According to ωB97M-V//ωB97X-D3(BJ), gaseous AsBr2 (name: arsenic dibromide) (remark: a ground state's spin is unsure) has a proportion of As 4p character in the extra electron's orbital in the optimised anion structure of 85 %, a proportion of Br 4p character in the extra electron's orbital in the optimised anion structure of 14 % and a r.m.s. radius of the attached electron's orbital in the geometry-optimised anion of 1.8 angstrom. According to ωB97M-V//ωB97X-D3(BJ), gaseous AsH(OMe) (name: hydrido(methoxo)arsenic) has a proportion of As 4p character in the extra electron's orbital in the optimised anion structure of 93 % and a r.m.s. radius of the attached electron's orbital in the geometry-optimised anion of 1.8 angstrom.